Computed values

compound  space group  system  method  remark  excess energy per unit surface area vs. the bulk and free H2 molecules [J/m^2]
SiGe  P63mc  (10-10) surface, 10.2 Å film, hydrogen-capped  PBE  doubtful: it includes the strain energy of another functional's geometry  0.209